Al,F-codoped polar orthorhombic ZrO₂ (Pca2₁) with Al on 6.25% of cation sites and F on 3.12% of anion sites, at zero stress, one Zr₃₀Al₂O₆₂F₂ SQS realization, spatially uniform switching, roles of polar and spacer layers exchanged by LDA (remark: not checked against measurements) => polarization reversal barrier 44.2 meV per formula unit, ΔE between final and initial polarization states, E_final − E_initial, with dopants kept on their original sites 34.1 meV per formula unit, c-axis spontaneous polarization, half the polarization change on switching 48.3 μC/cm²
polar orthorhombic (Pca21) HfO₂ with Si on 6.25% of the cation sites, (001) layer under equibiaxial strain of 0%, one Hf₃₀Si₂O₆₄ special quasi-random cell, domain-wall-free switching through Pbcm with oxygen displaced across the cation layers by HSE06 on r2SCAN+rVV10 geometries (remark: not checked against measurements) => polarization reversal barrier 220.7 meV per formula unit
Ta,N-codoped polar orthorhombic Hf₀.₅Zr₀.₅O₂ (Pca2₁) with Ta on 6.25% of cation sites and N on 3.12% of anion sites, stress-free, one Hf₁₅Zr₁₅Ta₂O₆₂N₂ SQS, homogeneous ferroelectric reversal, oxygen shifting across the cation planes via the Pbcm phase by r2SCAN+rVV10 (remark: not checked against measurements) => polarization reversal barrier 148.8 meV per formula unit, ΔE between final and initial polarization states, E_final − E_initial, with dopants kept on their original sites 6.6 meV per formula unit, c-axis spontaneous polarization, half the polarization change on switching 67.2 μC/cm²
polar o-ZrO₂ with 3.12% of the cations replaced by Ba and 1.56% of the O sites left vacant as compensation, ε = -1% (biaxial), (111) film, Zr₃₁BaO₆₃ SQS supercell, uniform P reversal, spacer and polar layers trading places by HSE06 on r2SCAN+rVV10 geometries (remark: not checked against measurements) => polarization reversal barrier 46.0 meV per formula unit
polar o-Hf₀.₅Zr₀.₅O₂ with 6.25% of the cations replaced by Sb and 1.56% of the O sites left vacant as compensation, no applied stress, one quasirandom Hf₁₅Zr₁₅Sb₂O₆₃ supercell, lowest-energy route found for polarity inversion of 32 f.u., path unconstrained by HSE06 on r2SCAN+rVV10 geometries (remark: not checked against measurements) => polarization reversal barrier 42.7 meV per formula unit
polar o-Hf₀.₅Zr₀.₅O₂ with 18.8% of the cations replaced by In and 4.69% of the O sites left vacant as compensation, at zero stress, one Hf₁₃Zr₁₃In₆O₆₁ SQS realization, spatially uniform switching, roles of polar and spacer layers exchanged by HSE06 on r2SCAN+rVV10 geometries (remark: not checked against measurements; the polar phase is strongly distorted; a more distorted form of the stress-free polar phase is lower) => polarization reversal barrier 32.8 meV per formula unit
wurtzite AlN alloyed with Gd at 25% of the cation sites, 0 GPa, one Al₃₆Gd₁₂N₄₈ quasirandom supercell, spatially uniform +P to −P switching through P6_3/mmc by PBEsol (remark: not checked against measurements) => polarization reversal barrier 230.4 meV per formula unit, ΔE between final and initial polarization states, E_final − E_initial, with dopants kept on their original sites 11.0 meV per formula unit
polar orthorhombic (Pca21) HfO2 with Ca on 3.12% of the cation sites and compensating vacancies on 1.56% of the O sites, (001) film at -3% biaxial strain, one quasi-random Hf31CaO63 cell, lowest unconstrained path found for polarization reversal in 32 formula units by PBEsol (remark: not checked against measurements; the path passes a structure below both polar states) => polarization reversal barrier 24.7 meV per formula unit
polar o-Hf₀.₅Zr₀.₅O₂ with 6.25% of the cations replaced by Sc and 1.56% of the O sites left vacant as compensation, (111) film, +1% biaxial strain, Hf₁₅Zr₁₅Sc₂O₆₃ SQS cell, homogeneous polarization switching via the tetragonal phase by HSE06 on r2SCAN+rVV10 geometries (remark: not checked against measurements) => polarization reversal barrier 45.0 meV per formula unit
wurtzite GaN:Ge with 18.8% cation-site substitution and 6.25% of cation sites vacant for charge compensation, 0 GPa, one Ga₃₆Ge₉N₄₈ quasirandom supercell, spatially uniform +P to −P switching through P6_3/mmc by PBEsol (remark: not checked against measurements) => polarization reversal barrier 376.1 meV per formula unit, ΔE between final and initial polarization states, E_final − E_initial, with dopants kept on their original sites 7.6 meV per formula unit, c-axis spontaneous polarization, half the polarization change on switching 135.0 μC/cm²
polar orthorhombic (Pca21) Hf0.5Zr0.5O2 with Y on 6.25% of the cation sites, Sc on 6.25% of the cation sites and compensating vacancies on 3.12% of the O sites, stress-free, one quasi-random Hf14Zr14Y2Sc2O62 cell, lowest unconstrained path found for polarization reversal in 32 formula units by r2SCAN+rVV10 (remark: not checked against measurements; the polar phase is strongly distorted; its saddle is one of uniform reversal) => polarization reversal barrier 19.5 meV per formula unit
polar o-Hf₀.₅Zr₀.₅O₂ with 6.25% of the cations replaced by Al and 1.56% of the O sites left vacant as compensation, (001) film, -2% biaxial strain, Hf₁₅Zr₁₅Al₂O₆₃ SQS cell, homogeneous polarization switching via the tetragonal phase by r²SCAN (remark: not checked against measurements) => polarization reversal barrier 60.6 meV per formula unit, ΔE between final and initial polarization states, E_final − E_initial, with dopants kept on their original sites 41.5 meV per formula unit, c-axis spontaneous polarization, half the polarization change on switching 49.8 μC/cm²
HfO₂ in the polar orthorhombic Pca2_1 structure with Al replacing 6.25% of the cations and O vacancies on 1.56% (compensating) and 1.56% (uncompensated) of the O sites, zero stress, single Hf₃₀Al₂O₆₂ SQS, homogeneous polarization switching via the tetragonal phase by PBEsol (remark: not checked against measurements; the tetragonal structure is distorted) => polarization reversal barrier 75.4 meV per formula unit, ΔE between final and initial polarization states, E_final − E_initial, with dopants kept on their original sites 53.4 meV per formula unit, c-axis spontaneous polarization, half the polarization change on switching 52.1 μC/cm²
polar orthorhombic (Pca21) ZrO₂ with Ce on 12.5% of the cation sites, no applied stress, one quasirandom Zr₂₈Ce₄O₆₄ supercell, lowest-energy route found for polarity inversion of 32 f.u., path unconstrained by LDA (remark: not checked against measurements) => polarization reversal barrier 14.7 meV per formula unit
polar orthorhombic (Pca21) HfO2 with Ta on 12.5% of the cation sites and compensating vacancies on 3.12% of the cation sites, stress-free, one quasi-random Hf27Ta4O64 cell, uniform polarization reversal with oxygen crossing the cation planes, through Pbcm by LDA (remark: not checked against measurements) => polarization reversal barrier 157.9 meV per formula unit, ΔE between final and initial polarization states, E_final − E_initial, with dopants kept on their original sites -2.0 meV per formula unit, c-axis spontaneous polarization, half the polarization change on switching 66.5 μC/cm²
wurtzite AlN with Gd on 8.33% of the cation sites, (0001) film at +1% biaxial strain, one quasi-random Al44Gd4N48 cell, uniform polarization reversal through the layered hexagonal structure by PBEsol (remark: not checked against measurements) => polarization reversal barrier 314.0 meV per formula unit, ΔE between final and initial polarization states, E_final − E_initial, with dopants kept on their original sites 0.6 meV per formula unit
polar orthorhombic HfO₂ (S.G. 29, Pca21), 1.56% O site vacancies, uncompensated, (111) film at 0% biaxial strain, Hf32O63 cell, uniform polarization reversal with the polar and spacer layers swapping roles by PBEsol (remark: not checked against measurements; another path to the same state is lower) => polarization reversal barrier 92.1 meV per formula unit
polar orthorhombic (Pca21) ZrO₂ with Te on 3.12% of the cation sites, stress-free, one Zr₃₁TeO₆₄ SQS, homogeneous ferroelectric reversal, oxygen shifting across the cation planes via the Pbcm phase by r²SCAN (remark: not checked against measurements) => polarization reversal barrier 148.3 meV per formula unit, ΔE between final and initial polarization states, E_final − E_initial, with dopants kept on their original sites 0.0 meV per formula unit, c-axis spontaneous polarization, half the polarization change on switching 69.4 μC/cm²
polar orthorhombic (Pca21) Hf0.5Zr0.5O2 with Ga on 6.25% of the cation sites, Sc on 6.25% of the cation sites and compensating vacancies on 3.12% of the O sites, stress-free, one quasi-random Hf14Zr14Ga2Sc2O62 cell, uniform polarization reversal through the tetragonal structure by r²SCAN (remark: not checked against measurements; a more distorted form of the stress-free polar phase is lower; includes an atom's hop to another site) => polarization reversal barrier 40.8 meV per formula unit, ΔE between final and initial polarization states, E_final − E_initial, with dopants kept on their original sites 31.3 meV per formula unit, c-axis spontaneous polarization, half the polarization change on switching 42.1 μC/cm²
wurtzite ZnO alloyed with Mg at 66.7% of the cation sites, (0001) epitaxial film, 0% biaxial strain, alloy modeled by one Mg₃₂Zn₁₆O₄₈ SQS, polarization reversal of 48 formula units along the lowest path found without constraints by LDA (remark: not checked against measurements) => polarization reversal barrier 58.1 meV per formula unit
wurtzite Al₀.₇₅Sc₀.₂₅N alloyed with B at 8.33% of the cation sites, 0 GPa, one Al₃₂Sc₁₂B₄N₄₈ quasirandom supercell, spatially uniform +P to −P switching through P6_3/mmc by HSE06 on r2SCAN+rVV10 geometries (remark: not checked against measurements) => polarization reversal barrier 164.1 meV per formula unit
Mo-substituted orthorhombic Pca2_1 HfO₂ (Mo on 12.5% of cation sites) compensated by vacancies on 6.25% of cation sites, at zero stress, one Hf₂₆Mo₄O₆₄ SQS realization, spatially uniform switching, roles of polar and spacer layers exchanged by r2SCAN+rVV10 (remark: not checked against measurements) => polarization reversal barrier 35.0 meV per formula unit, ΔE between final and initial polarization states, E_final − E_initial, with dopants kept on their original sites 10.1 meV per formula unit, c-axis spontaneous polarization, half the polarization change on switching 43.1 μC/cm²
polar orthorhombic (Pca21) ZrO2 with La on 6.25% of the cation sites, compensating vacancies on 1.56% of the O sites and uncompensated vacancies on 1.56% of the O sites, stress-free, one quasi-random Zr30La2O62 cell, uniform polarization reversal with oxygen crossing the cation planes, through Pbcm by HSE06 on r2SCAN+rVV10 geometries (remark: not checked against measurements; an electronic state is unsure; a structure wasn't relaxed in its final electronic state; sensitive to the k-mesh or electronic state) => polarization reversal barrier 135.3 meV per formula unit
Lu,Ta-codoped polar orthorhombic ZrO₂ (Pca2₁) with 12.5% Lu and 12.5% Ta on the cation sites, at zero stress, one Zr₂₄Lu₄Ta₄O₆₄ SQS realization, spatially uniform switching, roles of polar and spacer layers exchanged by r²SCAN (remark: not checked against measurements; another path to the same state is lower) => polarization reversal barrier 53.7 meV per formula unit
polar orthorhombic (Pca21) Hf₀.₅Zr₀.₅O₂ with Te on 12.5% of the cation sites, no applied stress, one quasirandom Hf₁₄Zr₁₄Te₄O₆₄ supercell, lowest-energy route found for polarity inversion of 32 f.u., path unconstrained by PBEsol (remark: not checked against measurements) => polarization reversal barrier 54.4 meV per formula unit
ZrO₂ in the polar orthorhombic Pca2_1 structure with Ce replacing 12.5% of the cations, the dopants filling adjacent (001) cation planes of the polar phase in turn, zero stress, Zr₂₈Ce₄O₆₄ supercell, lowest-energy unconstrained polarization switching path found for 32 formula units by r²SCAN (remark: not checked against measurements; its saddle is one of uniform reversal) => polarization reversal barrier 16.5 meV per formula unit
charge-compensated La/Y co-doped polar orthorhombic Hf₀.₅Zr₀.₅O₂ (Pca2_1) with La on 6.25% and Y on 6.25% of cation sites and vacancies on 3.12% of O sites, no applied stress, one quasirandom Hf₁₄Zr₁₄La₂Y₂O₆₂ supercell, lowest-energy route found for polarity inversion of 32 f.u., path unconstrained by r2SCAN+rVV10 (remark: not checked against measurements; the saddle is unconfirmed) => polarization reversal barrier 68.4 meV per formula unit
wurtzite GaN with La on 8.33% of the cation sites, (0001) film at +3% biaxial strain, one quasi-random Ga44La4N48 cell, uniform polarization reversal through the layered hexagonal structure by PBEsol (remark: not checked against measurements) => polarization reversal barrier 367.5 meV per formula unit, ΔE between final and initial polarization states, E_final − E_initial, with dopants kept on their original sites 1.2 meV per formula unit, c-axis spontaneous polarization, half the polarization change on switching 114.7 μC/cm²
polar orthorhombic HfO₂ containing Sn on 6.25% of cation sites and uncompensated V_O on 3.12% of O sites, stress-free, one Hf₃₀Sn₂O₆₂ SQS, homogeneous ferroelectric reversal, oxygen shifting across the cation planes via the Pbcm phase by HSE06 on r2SCAN+rVV10 geometries (remark: not checked against measurements) => polarization reversal barrier 171.9 meV per formula unit
polar orthorhombic (Pca21) Hf₀.₅Zr₀.₅O₂ with Ce on 6.25% of the cation sites, (001) layer under equibiaxial strain of -2%, one Hf₁₅Zr₁₅Ce₂O₆₄ special quasi-random cell, domain-wall-free switching through Pbcm with oxygen displaced across the cation layers by r2SCAN+rVV10 (remark: not checked against measurements) => polarization reversal barrier 125.9 meV per formula unit, ΔE between final and initial polarization states, E_final − E_initial, with dopants kept on their original sites -0.3 meV per formula unit, c-axis spontaneous polarization, half the polarization change on switching 67.5 μC/cm²
polar o-ZrO₂ with 6.25% of the cations replaced by Y and 1.56% of the O sites left vacant as compensation, ε = 0% (biaxial), (001) film, Zr₃₀Y₂O₆₃ SQS supercell, uniform P reversal, spacer and polar layers trading places by r2SCAN+rVV10 (remark: not checked against measurements) => polarization reversal barrier 34.1 meV per formula unit, ΔE between final and initial polarization states, E_final − E_initial, with dopants kept on their original sites 16.5 meV per formula unit, c-axis spontaneous polarization, half the polarization change on switching 47.6 μC/cm²
Sc,Nb-codoped polar orthorhombic HfO₂ (Pca2₁) with 3.12% Sc and 3.12% Nb on the cation sites, no applied stress, one quasirandom Hf₃₀ScNbO₆₄ supercell, lowest-energy route found for polarity inversion of 32 f.u., path unconstrained by r²SCAN (remark: not checked against measurements) => polarization reversal barrier 61.9 meV per formula unit